First-principles data

crystal & symmetry & system & theory & isotropic ¹³C hyperfine coupling a [MHz] & axial ¹³C hyperfine coupling b (A∥ = a + 2b) [MHz] & net spin on the atom (in its Voronoi cell) [electrons] \\
\hline
4H-silicon carbide & #186 & antisite C on the Si sublattice neighboring Si-site vanadium, 4H polytype, charge -1, spin 1, on the quasi-cubic site of Si and the quasi-cubic site of Si, about C1 symmetry, nucleus: C with 4 C at 1.61 to 1.68 Å, part of the defect, 3.06 Å from the atom with the most spin & PBEsol on HSE06 geometries & 30.6 & 1.03 & 0.023 \\